Simulation summary

With r2SCAN+rVV10, we obtain for Rb2CrTiS4 (space group Fddd, orthorhombic) an electron mass (along c) of 1.1 m_e, an electron mass (along a) of 1.3 m_e and an electron mass (along b) of 3.0 m_e.
With r2SCAN+U, we obtain for ZnFe3(P2O7)2 (space group P21/c) an electron mass (at 9° from the normal to the bc plane) of 0.72 m_e and an electron mass (across that direction) of 0.62 m_e.
Calculations on C10H6N8 (space group P2_1/c, monoclinic) with r2SCAN+rVV10 yield an electron mass (at 10° from a) of 2.5 m_e, an electron mass (at 10° from the normal to the ab plane) of 4.0 m_e and an electron mass (along b) of 5.9 m_e.
With r2SCAN+rVV10, we obtain for NbHPo2 (space group R3m, rhombohedral) an electron mass (in the ab plane) of 0.53 m_e and an electron mass (along c) of 0.45 m_e.
With r2SCAN+rVV10, we obtain for LaAt3 (space group Cmcm) an electron mass (along a) of 1.1 m_e, an electron mass (along c) of 1.3 m_e and an electron mass (along b) of 2.0 m_e.
With r2SCAN, we obtain for K2Cu3As4O12 (space group C2/m) an electron mass (along b) of 2.8 m_e and an electron mass (at 3° from a) of 14 m_e.
Calculations on UCl3·6H2O (space group P2/c) with r2SCAN+rVV10 yield an electron mass (at 12° from the normal to the bc plane) of 0.55 m_e, an electron mass (along b) of 0.66 m_e and an electron mass (at 12° from c) of 0.69 m_e.
With r2SCAN+U, we obtain for Ga2CrVO6 (space group R3, rhombohedral) an electron mass (in the ab plane) of 8.0 m_e and an electron mass (along c) of 5.9 m_e.
Calculations on Ag5BiTe4 (space group Pmmn, orthorhombic) with r2SCAN+rVV10 yield an electron mass (along b) of 0.084 m_e, an electron mass (along a) of 0.29 m_e and an electron mass (along c) of 0.43 m_e.
With r2SCAN, we obtain for ordered Cs0.5K0.5ClO4 (space group R-3m, rhombohedral) an electron mass (in the ab plane) of 0.57 m_e and an electron mass (along c) of 0.59 m_e.
With r2SCAN+rVV10, we obtain for TlUBr6 (space group Cc, monoclinic) an electron mass (along a) of 3.9 m_e and an electron mass (along b) of 5.5 m_e.
With r2SCAN+U, we obtain for Sr4VMoO8 (space group C2/m) an electron mass (along [101]) of 0.48 m_e, an electron mass (along b) of 18 m_e and an electron mass (along [10−1]) of 32 m_e.